First-principles data

1. InGaAlP3 [#156], on the lattice of InGaAlAs3: SevenNet-0 (machine-learned potential) bulk modulus 35 GPa
2. full-Heusler MnCo2Ge: r2SCAN meta-GGA bulk modulus 212 GPa
3. WMoS2Te2 [#187]: PBE+D3(BJ) bulk modulus 57 GPa
4. α′-Ag3In [#221]: DFT (PBE) bulk modulus 79 GPa
5. Mg5SSe2Te2 [#44]: PET-OMAD-S+D3(BJ) (machine-learned potential) bulk modulus 46 GPa
6. Co5Pd3 [C2/m]: PET-OMat-S (machine-learned potential) bulk modulus 167 GPa
7. W2Mo2S7Te [P3m1]: PET-OMAD-S+D3(BJ) (machine-learned potential) bulk modulus 80 GPa
8. ZnHg5Te6 [#157]: Stillinger-Weber (force field) bulk modulus 44 GPa